First-principles data

At the rev-vdW-DF2 level, ordered ReMoS1.5SeTe1.5 (Cm, monoclinic) (remark: doubtful: it includes the strain energy of another functional's geometry) shows an alloy formation enthalpy from the Cm parent compounds Mo4S3Se2Te3 and Re4S3Se2Te3 of 23.98 meV per atom.